Computed values

Si(100)-(2×1) with coadsorbed NH₂ and H (one pair per dimer, all NH₂ along one edge of the dimer row), band of the symmetric N-H stretch of NH2 bonded to Si (4 modes per cell) at the reacting site before the step N-H* + MoO2Cl2 → N-MoO2Cl* + HCl, cell area 1.2 nm²
functional: r²SCAN+rVV10
harmonic freq. (intensity-weighted avg.): 3477 cm⁻¹
anharmonic frequency (Morse estimate): 3318 cm⁻¹
vibrational wavenumber in the harmonic approximation with hydrogen exchanged for deuterium: 2513 cm⁻¹

bare α-quartz SiO2(0001), closed by siloxane bridges, band of the Hf-N stretch of N bonded to two C and Hf (mixed with the torsion of CH3 bonded to C; one mode per cell) at the reacting site after the step Hf(NEtMe)4 → Hf(NEtMe)3* + NEtMe*, cell area 1.4 nm²
functional: r²SCAN+rVV10
remark: such values missed their lab check in r2SCAN+rVV10; the product may have lower forms
harm. freq.: 302 cm⁻¹
vibrational wavenumber in the harmonic approximation with hydrogen exchanged for deuterium: 261 cm⁻¹